First-principles data

## orthorhombic HfCoGe (space group Pnma, orthorhombic), (001)-oriented surface, 10.7 Å film
LDA results
calculated energy band gap: 0.00 eV

## hexagonal Au2Cu (space group P-62m, hexagonal), neutral interstitial N (N_i), 27-atom cell
PBEsol results
N(E) within ~0.4 eV of EF: 0.316 states/eV per atom